First-principles data

Formula & Space group & Case & Functional & Result \\
\hline
MnFeCo2Ni4 & Pmm2 & -2% uniaxial strain along [100] & DFT (PBE) & maximum distance from Co to its first-shell neighbors 2.557 Å; average transverse strain 0.724 % \\
CoFePt2Ni4 & Pmmm & +1.6% biaxial strain in the (001) plane & DFT-LDA & maximum distance from Co to its first-shell neighbors 2.575 Å; (001) out-of-plane strain -1.871 % \\
CoPtNi6Si4 & Pm & +1.6% uniaxial strain along [010] & DFT (PBE) & maximum distance from Co to its first-shell neighbors 2.838 Å; average transverse strain -0.656 % \\
Fe$_{2}$CoNi$_{3}$B$_{6}$ & Amm2 & ε$_{biax}$ = -1.5% in the (010) plane & DFT (PBEsol) & maximum distance from Co to its first-shell neighbors 2.130 Å; (010) out-of-plane strain 1.921 % \\
FeCoNi2B2 & Fmm2 & +1.2% uniaxial strain along [010] & DFT (PBEsol) & maximum distance from Co to its first-shell neighbors 2.659 Å; average transverse strain -0.363 % \\
Fe$_{2}$Co$_{2}$PtNi$_{7}$ & Pmm2 & ε$_{biax}$ = +3% in the (001) plane & DFT (PBE) & maximum distance from Co to its first-shell neighbors 2.621 Å; (001) out-of-plane strain -3.755 % \\
RuCoNi$_{2}$ & Cc & uniaxial strain ∥ [100]: -1.2% & DFT (PBE) & maximum distance from Co to its first-shell neighbors 2.614 Å; average transverse strain 0.321 % \\
CoNi$_{3}$Ge$_{2}$Si$_{2}$ & Pm & uniaxial strain ∥ [001]: +0.5% & r2SCAN meta-GGA & maximum distance from Co to its first-shell neighbors 2.835 Å \\
CoNiSi$_{2}$ & Pmn2$_{1}$ & ε$_{biax}$ = -1.5% in the (100) plane & DFT (PBE) & maximum distance from Co to its first-shell neighbors 2.741 Å; (100) out-of-plane strain 2.708 % \\
CrPt2CoO4 & P-1 & +1.6% biaxial strain in the (010) plane & DFT (PBEsol) & maximum distance from Co to its first-shell neighbors 1.920 Å; (010) out-of-plane strain -1.754 % \\
Co$_{4}$HfZrSi$_{4}$ & Cmmm & ε$_{biax}$ = +1.5% in the (001) plane & DFT (PBEsol) & maximum distance from Co to its first-shell neighbors 2.233 Å; (001) out-of-plane strain -0.836 % \\
Fe4Co & Fmmm & - & DFT (PBEsol) & maximum distance from Co to its first-shell neighbors 2.419 Å \\
MgCoO2 & Cm & +1% biaxial strain in the (100) plane & DFT (PBE) & maximum distance from Co to its first-shell neighbors 2.013 Å; (100) out-of-plane strain -1.059 % \\
Fe$_{6}$Co$_{5}$Ni & Pmmm & uniaxial strain ∥ [010]: -1.6% & DFT (PBE) & maximum distance from Co to its first-shell neighbors 2.466 Å; average transverse strain 0.631 % \\
RuCo & C2/m & uniaxial strain ∥ [010]: +2.25% & DFT (PBE) & maximum distance from Co to its first-shell neighbors 2.707 Å; average transverse strain -0.641 % \\
orthorhombic dicobalt phosphide & - & - & DFT (PBEsol) & maximum distance from Co to its first-shell neighbors 2.899 Å \\